First-principles data

Na<sub>3</sub>TeF (Pm-3m), under uniaxial strain of +2.4% in the [111] direction by SCAN0 → calculated smallest direct gap 4.473 eV
Ti2AgCuAl2 (P-6m2) by TM → volume 15.4 Å³ per atom
VRb<sub>2</sub>Cl<sub>3</sub>F (Immm), under uniaxial strain of +2.4% in the [001] direction by DFT-HSE06 (remark: not the ground state; without LO-TO splitting) → highest zone-center phonon 349 cm⁻¹
In<sub>2</sub>Au (P4/nmm) by DFT-r2SCAN → density of states within about 0.2 eV of the Fermi level 0.351 states/eV per atom, Drude plasma energy (mean over directions) 7.860 eV, Drude plasma energy (in the basal plane) 7.980 eV, Drude plasma energy (along c) 7.613 eV, resistivity times mean free path, ρλ (mean over directions) 10.19 10⁻¹⁶ Ω m², resistivity times mean free path, ρλ (in the basal plane) 9.815 10⁻¹⁶ Ω m²